Simulation summary

Task: estimate the WC result for MgIn2SiO6 (space group R-3).
Answer: atomic volume 10 Å3/atom